First-principles data

We ran rev-vdW-DF2 on LaAg2O4 (space group I41/a, no. 88) and found that its electronic density of states near the Fermi level (within about 0.4 eV) is 0.479 states/eV per atom.